DFT results

trigonal Mg3SSeTe (P3m1, #156), neutral point defect V_Mg (next to 1 Se and 3 Te), calculated in a cell of 54 atoms by GGA-PBE (remark: doubtful) → net spin moment of the cell 0.496 μB, largest spin moment on one atom 0.074 μB